Calculated properties

With r2SCAN, we obtain for tetragonal YbHfRh2 [P4/mmm, tetragonal] a μ_Yb of 0.34 μ_B. Calculations on triclinic C10H20MnO12 [P-1, triclinic] with r2SCAN+U+rVV10 yield a μ_Mn of 4.28 μ_B. Calculations on FePt5 [C2/m] with r2SCAN yield a μ_Fe of 3.49 μ_B. Calculations on Mn2FeS4 [Imma] with r2SCAN yield a μ_Fe of -3.65 μ_B. With r2SCAN+U+rVV10, we obtain for CsMnPuCl6 [P312] a μ_Mn of 4.50 μ_B, a μ_Pu of -4.70 μ_B and a μ_Cl of 0.04 μ_B. With r2SCAN, we obtain for tetragonal ScTi2Co3 [P4/mmm, tetragonal] a μ_Sc of -0.23 μ_B and a μ_Ti of -0.38 μ_B. With r2SCAN, we obtain for Y2Sc2Sn2N [I4/mmm] a μ_Y of 0.08 μ_B, a μ_Sc of 0.12 μ_B and a μ_Sn of -0.04 μ_B. With r2SCAN+U+rVV10, we obtain for trigonal TlCrVCl6 [P-31c, trigonal] a μ_Cr of 2.82 μ_B and a μ_V of 2.45 μ_B.